crystal & symmetry & system & method & remark & result \\
\hline
tetragonal Hf$_{5}$InRu$_{4}$(110) slab & P4/mmm & film 4.5 angstroms in thickness & r²SCAN & - & work function 4.19 eV \\
cubic CuIrSc$_{2}$ & Fm$\bar{3}$m & Zr$_\text{Sc}$ defect, on 1 of 16 sublattice sites & PBEsol & - & substitution energy 0.28 eV \\
monoclinic Pt$_{2}$S$_{6}$SeTeZr$_{2}$ & Cm & - & rev-vdW-DF2 & doubtful: it relaxed to a cell whose proportions differ from the given one's by over 8% & energy of mixing from ZrPtS3Te and ZrPtS3Se in the P3m1 structure -1.009 meV/atom \\
monoclinic Ge$_{2}$SiSn$_{2}$ & Cm & P$_\text{Ge}$ defect (next to 1 Ge, 1 Si and 2 Sn), with 12.5% phosphorus & r²SCAN & - & lattice constant a 21.89 Å; lattice constant b 4.258 Å; lattice constant c 5.937 Å; mean distance from the doped site to its 4 nearest neighbours 2.507 Å; change in volume per atom -0.230 % \\
tetragonal Be$_{2}$SSe & I$\bar{4}$2d & Sb$_\text{S}$ defect, on 1 of 8 sublattice sites & DD-RSH-CAM & doubtful: differences from other cells or methods may come from unequal k-meshes, smearings or other settings & theoretical widest gap near the Fermi level 1.277 eV; net spin moment of the cell 1 μB; largest spin moment on one atom 0.461 μB \\
hexagonal Ir$_{2}$Mg$_{3}$RhSn$_{3}$ & P$\bar{6}$2m & Rh$_\text{Ir}^{0}$ defect, 27 atoms/cell & rev-vdW-DF2 & - & density of states within about 0.4 eV of the Fermi level 0.452 states/eV per atom \\
trigonal Hf$_{3}$S$_{9}$SeZr$_{2}$ & P3m1 & Vac$_\text{S}^{0}$ defect (site 2 of 9), 45 atoms/cell & rVV10 & doubtful: the moment doesn't fit the electron count, so bands are partly filled on this k-mesh & theoretical gap between filled and empty levels 0.000 eV \\
ScPdAuCu & I-4m2 & Ag substituting for Pd, 1 in 8 & HSE06 & - & density of states within about 0.4 eV of the Fermi level 0.313 states/eV per atom \\
ErGeTi & - & thin (001)-oriented layer, thickness of about 8 Å, with substitution of the outermost Er by La & HSE06 & - & magnetic moment 0.27 μB per atom \\
La2ZrTiO7 & Imma & - & r2SCAN+rVV10 & - & theoretical widest gap near the Fermi level 3.508 eV; theoretical gap between filled and empty levels 3.508 eV \\
MoReS$_{6}$Ti & - & free-standing 2D crystal & r2SCAN+SOC & - & work function 5.60 eV \\
orthorhombic CuIr$_{2}$Pd & F222 & - & LDA & doubtful: it includes the strain energy of another functional's geometry & energy of mixing from IrCu and IrPd in the I41/amd structure -29.41 meV/atom \\